Computed values

crystal & symmetry & method & remark & formation energy from the elements [eV atom⁻¹] \\
\hline
Y6AsSe5 & C2/m, no. 12 & r2SCAN & - & -2.03 \\
Rh2CoCu2Al5 & Amm2 & HSE06 & doubtful: it includes the strain energy of another functional's geometry & -0.74 \\
VIr2Te3Se3 & Cm, no. 8 & PBEsol & - & -0.34 \\
MoWPt6Cu4 & I4/mmm & r2SCAN & - & -0.24 \\
ordered Hf1.5Zr0.5Fe2Cu & P1, no. 1 & LDA & doubtful: it includes the strain energy of another functional's geometry & -0.16 \\
MgScS2 & R-3m, no. 166 & PBEsol & - & -1.68 \\
YSc3Pd8Cu4 & Immm & r2SCAN & - & -0.68 \\
ordered In0.6Ga0.2Al0.2Sb & Imm2, no. 44 & LDA & doubtful: it includes the strain energy of another functional's geometry & -0.09 \\
CaZn7O8 & P3m1, no. 156 & LDA & doubtful: it includes the strain energy of another functional's geometry & -1.85 \\
AlTa2W5 & Pm, no. 6 & AM05 & doubtful: it includes the strain energy of another functional's geometry & 0.00 \\
zinc perrhenate (ZnRe2O8) & P-3m1, no. 164 & SevenNet-l3i5+D3(BJ) (machine-learned potential) & - & -1.57 \\
CaMgLa4S6 & P2/m & MS-PBEl & - & -2.01 \\